First-principles data

PBE run on w-InN, (10-10) facet, thickness t = 12.3 Å finished: electron affinity = 4.88 eV; vs expt.: InN (P63mc): electron affinity = 5.8 eV (approximate)
AM05 run on orthorhombic ZnSb in Pbca, Ga substituting for Zn, 12.5% Ga finished: calculated gap between filled and empty levels = 0.000 eV
PBE run on LaH3 in No. 225, (110) facet, thickness t = 9.8 Å finished: ionization energy = 2.46 eV
PBEsol run on Pb3ZrTi2O9 in No. 6 finished: energy of formation = -2.44 eV/atom
SevenNet-l3i5 (machine-learned potential) run on In5N4As in No. 44 finished: volume = 18.2 Å³/atom
PBEsol run on trigonal Te in P3121, (0001) surface, 5.9 Å film finished: surface energy = 0.22 J/m2
PBEsol run on RuCuAl4 in P21/m, (100) surface, 8.2 Å film finished: mean distance to the nearest neighbour = 2.454 Å, distance between the film's outermost nuclei = 6.334 Å, shortest distance between two atoms = 2.414 Å
PBEsol run on Sr2HfSnO6 in No. 87 finished: static permittivity = 23.8